Computed values

According to PBEsol+DMFT, a neutral vacancy on the P sublattice (4-fold site) in Ni4MnY2P3 (P-4m2) (supercell of 40 atoms) has a max. long-lived d moment (PM state) of 3.516 Bohr magnetons and a max. d-shell μ_inst of 3.665 Bohr magnetons.
According to PET-OMat-S (machine-learned potential), Al2GaAsSb2 (Cm) has a polycrystalline shear modulus in the Voigt-Reuss-Hill approximation of 31.44 GPa, an E_Hill of 78.46 GPa, a ν (Hill average) of 0.248, a Vickers hardness predicted by an empirical model of 4.747 GPa, a longitudinal wave velocity of the polycrystalline aggregate of 4.616 km/s and a v_t (polycrystal) of 2.673 km/s.